hybrid DFT (HSE06) run on zinc-blende CdTe [F-43m], Re on Cd's site, net spin 1 μB at charge +2 and 0 μB at charge +1 (remark: such values missed their lab check) finished: emission width at 0 K (electron capture at charge +2) = 0.12 eV
DD-r2SCAN run on beta-silicon nitride [P63/m, no. 176], (C_N–Vac_N) defect complex, 3-fold Si-coordinated N site (mean distance 1.73 Å) and 3-fold Si-coordinated N site (mean distance 1.74 Å), total magnetic moment 0 μB for q = +2 and 1 μB for q = +1, metastable configuration for q = +1 (remark: one charge is never the lowest (negative U); such values missed their lab check) finished: emission width at 0 K (electron capture at charge +2) = 0.64 eV
hybrid DFT (HSE06) run on quartz (silica) [P3221, no. 154], (C_O–K_i) defect complex, net magnetization 2 μB (q = +1), 1 μB (q = 0), metastable geometry for q = 0 (remark: such values missed their lab check) finished: emission width at 0 K (hole capture at charge 0) = 0.62 eV
hybrid DFT (HSE06) run on rhombohedral LaAlO3 [R-3c], Mn on Al's site, net spin 4 μB at charge 0 and 5 μB at charge -1 (remark: such values missed their lab check) finished: emission width at 0 K (hole capture at charge -1) = 0.53 eV
DFT (r2SCAN) run on m-hafnium oxide, (W_Hf–Vac_O) defect complex, O site type: 3 × Hf at mean 2.08 Å, spin polarization 1 μB at q = +3 and 2 μB at q = +2 (remark: the spin is unsure; the pair isn't bound at some charges; the host also self-traps holes; such values missed their lab check) finished: emission width at 0 K (hole capture at charge +2) = 0.51 eV
HISS run on bixbyite In2O3 [Ia-3], Hg on In's site, on the In site with 6 O neighbours at a mean 2.19 Å, net spin 0 μB at charge +1 and 1 μB at charge 0 (remark: a lower electronic state was found; such values missed their lab check) finished: emission width at 0 K (electron capture at charge +1) = 0.59 eV
HISS run on 3C-SiC [F-43m], Au on Si's site, net spin 2 μB at charge -1 and 1 μB at charge -2 (remark: the spin is unsure; such values missed their lab check) finished: emission width at 0 K (hole capture at charge -2) = 0.31 eV
DD-r2SCAN run on tetragonal rutile tin dioxide, Ca_Sn defect, μ_tot(q = 0) = 2 μB, μ_tot(q = -1) = 1 μB (remark: such values missed their lab check) finished: emission width at 0 K (electron capture at charge 0) = 0.54 eV
DFT (r2SCAN) run on hexagonal lanthanum oxide, Si_La defect, net magnetization 1 μB (q = 0), 0 μB (q = -1), metastable geometry for q = 0 (remark: one charge is never the lowest (negative U); the host also self-traps holes; such values missed their lab check) finished: emission width at 0 K (hole capture at charge -1) = 0.53 eV
HISS run on monoclinic zirconia, C_i defect, net magnetization 1 μB (q = -1), 0 μB (q = -2), metastable geometry for q = -1 (remark: one charge is never the lowest (negative U); the host also self-traps holes; such values missed their lab check) finished: emission width at 0 K (hole capture at charge -2) = 0.57 eV
HISS run on wurtzite AlN [P63mc], Ti on Al's site next to interstitial H, net spin 0 μB at charge 0 and 1 μB at charge -1 (remark: such values missed their lab check) finished: emission width at 0 K (electron capture at charge 0) = 0.65 eV, emission width at 0 K (hole capture at charge -1) = 0.64 eV
hybrid DFT (HSE06) run on cubic boron nitride (BN) [F-43m, no. 216], B_i defect, μ_tot(q = 0) = 1 μB, μ_tot(q = -1) = 0 μB (remark: such values missed their lab check) finished: emission width at 0 K (electron capture at charge 0) = 0.61 eV, emission width at 0 K (hole capture at charge -1) = 0.63 eV
DFT (r2SCAN) run on alpha-alumina, C_O defect, μ_tot(q = 0) = 2 μB, μ_tot(q = -1) = 1 μB (remark: such values missed their lab check) finished: emission width at 0 K (electron capture at charge 0) = 0.77 eV, emission width at 0 K (hole capture at charge -1) = 0.73 eV
HISS run on cubic Y2O3 [Ia-3], Mn on Y's site, on the Y site with 6 O neighbours at a mean 2.28 Å, net spin 4 μB at charge 0 and 5 μB at charge -1 (remark: such values missed their lab check) finished: emission width at 0 K (electron capture at charge 0) = 0.73 eV
DD-r2SCAN run on germanium (Ge), (Vac_Ge–Vac_Ge) defect complex, μ_tot(q = -2) = 2 μB, μ_tot(q = -3) = 1 μB (remark: the spin is unsure; a lower electronic state was found; less sure for a partly filled level; such values missed their lab check) finished: emission width at 0 K (electron capture at charge -2) = 0.05 eV, emission width at 0 K (hole capture at charge -3) = 0.04 eV
DFT (r2SCAN) run on gallium nitride (GaN), (Fe_Ga–F_i) defect complex, μ_tot(q = 0) = 4 μB, μ_tot(q = -1) = 5 μB (remark: the same atoms are lower as another defect; such values missed their lab check) finished: emission width at 0 K (electron capture at charge 0) = 0.48 eV
HISS run on zinc-blende GaAs [F-43m], Au on Ga's site, net spin 3 μB at charge +1 and 2 μB at charge 0 (remark: the spin is unsure; such values missed their lab check) finished: emission width at 0 K (electron capture at charge +1) = 0.11 eV
DFT (r2SCAN) run on zinc oxide (ZnO), (In_Zn–Vac_Zn) defect complex, μ_tot(q = +1) = 2 μB, μ_tot(q = 0) = 1 μB (remark: one charge would lose its carrier to a band; depends on the cell's size; such values missed their lab check) finished: emission width at 0 K (electron capture at charge +1) = 0.29 eV
DD-r2SCAN run on silicon (Si), (Au_Si–Ga_Si) defect complex, μ_tot(q = 0) = 2 μB, μ_tot(q = -1) = 1 μB (remark: the spin is unsure; such values missed their lab check) finished: emission width at 0 K (electron capture at charge 0) = 0.10 eV, emission width at 0 K (hole capture at charge -1) = 0.11 eV
HISS run on wurtzite beryllium oxide, Vac_Be defect, μ_tot(q = 0) = 2 μB, μ_tot(q = -1) = 1 μB (remark: such values missed their lab check) finished: emission width at 0 K (hole capture at charge -1) = 0.77 eV
DD-r2SCAN run on sinoite (disilicon dinitride oxide), Cr_Si defect, μ_tot(q = +1) = 1 μB, μ_tot(q = 0) = 2 μB (remark: such values missed their lab check) finished: emission width at 0 K (electron capture at charge +1) = 0.65 eV
hybrid DFT (HSE06) run on zircon-type ZrSiO4, Vac_Si defect, μ_tot(q = 0) = 2 μB, μ_tot(q = -1) = 1 μB (remark: the same atoms are lower as another defect; such values missed their lab check) finished: emission width at 0 K (electron capture at charge 0) = 0.65 eV, emission width at 0 K (hole capture at charge -1) = 0.56 eV
DFT (r2SCAN) run on rutile titanium dioxide [P42/mnm, no. 136], Mo_Ti defect, μ_tot(q = +2) = 0 μB, μ_tot(q = +1) = 1 μB (remark: depends on the cell's size; the host also self-traps holes; such values missed their lab check) finished: emission width at 0 K (hole capture at charge +1) = 0.47 eV
HISS run on cubic zinc sulfide, Co_Zn defect, μ_tot(q = 0) = 3 μB, μ_tot(q = -1) = 2 μB (remark: such values missed their lab check) finished: emission width at 0 K (electron capture at charge 0) = 0.20 eV, emission width at 0 K (hole capture at charge -1) = 0.21 eV
DD-r2SCAN run on monoclinic IGZO (InGaZnO4) [P2/m, no. 10], (W_In–Zn_Ga) defect complex, ordered-cation cell, In site, coordination number 6 (O), d_avg = 2.19 Å, M = 1 μB (q = +1), M = 2 μB (q = 0), metastable at q = +1 (remark: such values missed their lab check) finished: emission width at 0 K (hole capture at charge 0) = 0.50 eV
HISS run on antiferrodistortive strontium titanate, Mo_Ti defect, μ_tot(q = +2) = 0 μB, μ_tot(q = +1) = 1 μB (remark: depends on the cell's size; may include a distortion of the host itself; such values missed their lab check) finished: emission width at 0 K (hole capture at charge +1) = 0.61 eV
HISS run on C [Fd-3m], S on C's site next to interstitial H, net spin 1 μB at charge 0 and 0 μB at charge -1 (remark: such values missed their lab check) finished: emission width at 0 K (hole capture at charge -1) = 0.40 eV
DD-r2SCAN run on monoclinic gallium oxide, (S_O–Vac_Ga) defect complex, occupying the Ga(4 O, mean 1.84 Å) and O(4 Ga, mean 2.01 Å) sites, net magnetization 1 μB in charge state +2 and 0 μB in charge state +1, metastable configuration in charge states +2 and +1 (remark: it has rearranged away from the named sites; one charge is never the lowest (negative U); the same atoms are lower as another defect; such values missed their lab check) finished: emission width at 0 K (electron capture at charge +2) = 0.59 eV
HISS run on HfZrO4 [Pc], W on Hf's site next to interstitial H, net spin 0 μB at charge +3 and 1 μB at charge +2 (remark: the pair isn't bound at some charges; such values missed their lab check) finished: emission width at 0 K (electron capture at charge +3) = 0.55 eV
hybrid DFT (HSE06) run on cubic boron arsenide, As_B defect, μ_tot(q = +1) = 1 μB, μ_tot(q = 0) = 0 μB (remark: such values missed their lab check) finished: emission width at 0 K (electron capture at charge +1) = 0.10 eV, emission width at 0 K (hole capture at charge 0) = 0.10 eV